* Rh (Fm-3m), (111) surface, 6.6 Å film: r²SCAN surface energy σ 2.2 J m⁻²